r²SCAN ΔSCF on r²SCAN+rVV10 geometries run on amorphous Al2O3 with a surface OH density of 7.2 nm⁻², N atom (bonded to C and Ta; accepting an H bond from O) of intact adsorbed Ta(NtBu)(NEt2)3, coverage 0.45 per nm² (remark: not checked against measurements; one small patch, and a learned potential made the glass; the surface is metastable, as it has a lower form; at best metastable, as a reacted form is lower) finished: core-level N 1s binding-energy shift (relative to N bonded to C and Ta in gaseous Ta(NtBu)(NEt2)3) = -0.49 eV, initial-state part of the N 1s shift (relative to N bonded to C and Ta in gaseous Ta(NtBu)(NEt2)3) = 0.16 eV, final-state (screening) part of the N 1s shift (relative to N bonded to C and Ta in gaseous Ta(NtBu)(NEt2)3) = -0.65 eV
HSE06 ΔSCF on r²SCAN geometries run on wurtzite AlN (P63mc), Be on Al's site next to Y on Al's site, charge -1, atom: N with 1 Be at 1.74 Å, 2 Al at 1.83 Å and 1 Y at 2.13 Å, 1.7 Å from the defect (remark: such values missed their lab check) finished: N 1s core-level shift (CLS) referenced to the ideal bulk crystal = -1.56 eV
PBEsol ΔSCF on HSE06 geometries run on pseudomorphic Al0.25Ga0.75N on GaN(0001), N atom (bonded to 4 Ga at 1.92 to 1.97 Å; 3.2 Å from the defect's centre; 3.5 Å into the GaN from the interface at the N face (000-1) of GaN) at an N vacancy (charge -1; 3.6 Å into the GaN from the interface at the N face (000-1) of GaN) in a stack (remark: atoms' shifts narrowly missed their lab check; one small model of the interface; the alloy is an ordered stand-in) finished: N 1s core-level shift (CLS) from the mean binding energy inside the GaN in the absence of the defect = -0.58 eV, N 1s ΔBE (initial-state part, ref. mean BE inside GaN without the defect) = -0.46 eV, core-hole relaxation part of the N 1s chemical shift with respect to the mean line inside the defect-free GaN = -0.12 eV
PBEsol ΔSCF on r²SCAN geometries run on alpha-gallium nitride, scandium–beryllium defect pair (ScGa–BeGa), charge -1, atom: N with 1 Be at 1.79 Å, 2 Ga at 1.92 Å and 1 Sc at 2.04 Å, 1.8 Å from the defect (remark: such values missed their lab check) finished: N 1s core-level shift (CLS) referenced to the ideal bulk crystal = -1.25 eV